Computed values

compound, space group, theory, remark, ΔE_mix vs. Cm GaAl3B2P6 and Cm GaAl3B2As6 [meV atom⁻¹]
GaAl3B2As5P, Cm, PBE+D3(BJ)+SOC, doubtful: it includes the strain energy of another functional's geometry, 18.92